Simulation summary

huntite-type YGa₃(BO₃)₄ / r2SCAN / O c-axis RMS displacement at 298 K 0.095 angstrom / rms thermal displacement of O atoms normal to the c axis at 298 K 0.077 angstrom